- single Ir atom adsorbed on Cu(111) at a biaxial strain of −1.5%: r²SCAN+rVV10 distance to the closest Cu atom at the energetically most favorable site 2.33 Å, height h at the preferred adsorption site, above the top atom of the clean surface 1.77 Å, Bader charge q in the most favorable site -0.42 e, absolute value of the Hirshfeld-projected spin moment on the adatom, most stable site 0.83 Bohr magnetons